Simulation summary

bismuth pentafluoride (space group C2/c) was studied in r2SCAN+D4, where its mass density equals 5.73 g/cm³ and its formation energy with respect to competing phases equals 6 meV atom⁻¹. In the lab, BiF5 (I4/m) shows a density of 5.55 g/cm³ (298 K).